DFT results

rhombohedral Zr$_2$FeCu$_3$ (R-3m, #166) by DFT (PBEsol) (remark: doubtful) => density of states within about 0.2 eV of the Fermi level 0.888 states/eV per atom
Mn4FeNi5 (P4/mmm) by r2SCAN meta-GGA => density of states within about 0.2 eV of the Fermi level 0.511 states/eV per atom, spin polarisation near the Fermi level -49.75 %, largest spin moment on one atom 3.666 μB